formula & space group & theory & result \\
\hline
Sr$_{2}$Pd$_{6}$BAs & R-3m & r²SCAN & imaginary part of the interband dielectric function at 0.5 eV 86; imaginary part of the interband dielectric function at 0.75 eV 41; imaginary part of the interband dielectric function at 1 eV 25; imaginary part of the interband dielectric function at 1.25 eV 14; imaginary part of the interband dielectric function at 1.5 eV 9.5; imaginary part of the interband dielectric function at 2 eV 17 \\
La6ScTe8 & R-3 & r2SCAN+rVV10 & V/N 33.1 A^3/atom \\